Calculated properties

When substitutional indium on the aluminum site (next to 12 Al) in intermetallic CuAl$_{3}$ (P4/mmm, tetragonal) (on 1 of 24 sublattice sites) is calculated with DFT-r2SCAN, the lattice constant a is 2.793 Å, the lattice constant c is 7.626 Å, the mean distance from the doped site to its 12 nearest neighbours is 2.922 Å and the change in volume per atom is 2.003 %.
When ordered AlAs$_{0.5}$P$_{0.5}$ (P4/mmm, tetragonal) is calculated with PET-OMat-S (machine-learned potential), the bulk modulus is 97 GPa.
We ran DFT-PBEsol on a sheet of Hf4Se5S3 and found that its electron affinity is 5.2 eV.
We ran DFT-PBE on the ordered Ge$_{0.5}$Si$_{0.5}$C(110) surface (I$\bar{4}$2d, tetragonal) (6.4 Å slab, dangling bonds saturated with H) and found that its electron affinity is 2.3 eV.
When a two-dimensional structure of tantalum molybdenum sulfide TaMoS$_{4}$ (C2/m, monoclinic) (2-layer slab) is calculated with PBE+D3(BJ), the density of states within about 0.2 eV of the Fermi level is 0.444 states/eV per atom.
We ran PBE+D4 on the barium disulfide(010) surface (C2/c, monoclinic) (thickness t = 4.8 Å) (remark: doubtful: it includes the strain energy of another functional's geometry) and found that its surface energy is 0.5 J/m².
We ran DFT-PBE on Si2CGe (P3m1) and found that its lattice constant a is 3.531 Å and its lattice constant c is 5.964 Å.
We ran DFT-r2SCAN on the ordered Ga$_{0.5}$Al$_{0.5}$P(11$\bar{2}$0) surface (P3m1, trigonal) (thickness t = 3.9 Å) and found that its electron affinity is 3.7 eV.
We ran DFT-PBE on Sn$_{2}$PtSSe$_{5}$ (Cm, monoclinic) and found that its hole mass (harmonic mean over directions) is 0.353 m_e.
We ran PBE+D3(BJ) on a two-dimensional structure of In$_{2}$SbI (P6$_{3}$mc, hexagonal) (3-layer slab) and found that its computed smallest direct gap is 0.660 eV.
We ran DFT-PBEsol on the TiAsTe(100) surface (Immm, orthorhombic) (thickness t = 3.5 Å) and found that its surface energy is 0.9 J/m².
We ran PBE+D3(BJ) on neutral oxygen at an interstitial site in ordered WS$_{0.5}$Se$_{1.5}$ (P3m1, trigonal) (24-atom cell, chemical potentials of the pure elements) and found that its formation energy is 0.1 eV.
When the rhombohedral trinickel carbide(10$\bar{1}$0) surface (thickness t = 3.9 Å) is calculated with DFT (LDA), the work function is 4.7 eV.
We ran DFT-PBE on the orthorhombic manganese monophosphide(001) surface (Pnma, orthorhombic) (thickness t = 5.9 Å) and found that its net magnetic moment is 1.0 μB per atom.
We ran DFT-PBEsol on the indium aluminum gallium antimonide In$_{2}$AlGaSb$_{4}$ (I$\bar{4}$, tetragonal) and found that its bulk modulus is 48 GPa.
We ran PET-OMAD-S (machine-learned potential) on the (11-20) surface of MgZnSe2 (P3m1) (6.1 Å film) and found that its surface energy is 0.4 J/m².